Compound, Symmetry, Method, Number of electrons in occupied 2p states per F atom, Barycentre of the filled part of the F 2p band referenced to the Fermi energy [eV]
RbTl₄F₁₂, No. 229, r²SCAN, 5.6, -4.44